DFT results

Compound  Symmetry  System  Theory  Remark  Result
WSTe  -  sheet  HISS+SOC  -  calculated maximum gap around the Fermi energy 1.516 eV; calculated HOMO-LUMO gap 1.516 eV
rhombohedral Ag₃NO₃Se  #161  point defect Sn_{Ag}, 1 in 12  hybrid DFT (HSE06)  -  calculated maximum gap around the Fermi energy 2.006 eV; calculated HOMO-LUMO gap 0.000 eV
SnGe5Si8  Cm  -  DFT (r2SCAN)  -  calculated maximum gap around the Fermi energy 0.429 eV; calculated HOMO-LUMO gap 0.429 eV
trigonal Zr₂Sn₃S₅Se₅  #156  -  r2SCAN0  -  calculated maximum gap around the Fermi energy 2.015 eV; calculated HOMO-LUMO gap 2.015 eV
monoclinic CaAl₂SiO₆  #9  -  r2SCAN0  -  calculated maximum gap around the Fermi energy 7.863 eV; calculated HOMO-LUMO gap 7.863 eV
SnSb2Te4  R-3m  Ru substituting for Sn, 1 in 4  hybrid DFT (HSE06)  -  calculated maximum gap around the Fermi energy 0.510 eV; calculated HOMO-LUMO gap 0.510 eV
orthorhombic SrPdPt₂O₆  #65  point defect V_{O} (q = 0) (4-fold site), 30-atom cell  SCAN+rVV10  -  calculated maximum gap around the Fermi energy 0.380 eV; calculated HOMO-LUMO gap 0.380 eV
tetragonal CsNa₂CuO₂  #139  point defect V_{Cs} (q = 0), 30-atom cell  N12  -  calculated maximum gap around the Fermi energy 1.828 eV; calculated HOMO-LUMO gap 0.000 eV
orthorhombic In₆GaP₇  #44  point defect V_{P} (q = 0) (site 1 of 4), 28-atom cell  hybrid DFT (HSE06)  doubtful  calculated maximum gap around the Fermi energy 0.891 eV
monoclinic AuBiOSe  #4  point defect As_{Se} (site 1 of 2), 1 in 8  hybrid DFT (HSE06)  -  calculated maximum gap around the Fermi energy 0.484 eV; calculated HOMO-LUMO gap 0.000 eV
monoclinic ZnTiNb₂O₈  #3  -  r2SCAN+rVV10  -  calculated maximum gap around the Fermi energy 2.963 eV; calculated HOMO-LUMO gap 2.963 eV
rhombohedral TlCu₂InCl₆  #148  -  hybrid DFT (HSE06)  -  calculated maximum gap around the Fermi energy 2.816 eV; calculated HOMO-LUMO gap 2.816 eV
rhombohedral SrSnF₆  #148  -  DD-RSH-CAM  -  calculated maximum gap around the Fermi energy 13.60 eV; calculated HOMO-LUMO gap 13.60 eV
monoclinic RbIn₅S₈  #12  -  hybrid DFT (HSE06)  -  calculated maximum gap around the Fermi energy 2.358 eV; calculated HOMO-LUMO gap 2.358 eV
InGa7P8  R3m  S substituting for P (site 3 of 8), 1 in 24  DFT-PBEsol  -  calculated maximum gap around the Fermi energy 0.861 eV; calculated HOMO-LUMO gap 0.000 eV
triclinic AgH₂SO₅  #2  point defect V_{Ag} (q = 0) (site 2 of 2), 36-atom cell  PBE0  doubtful: the cells may be in different spin or electronic states, so their differences needn't come from the stated change  calculated maximum gap around the Fermi energy 4.277 eV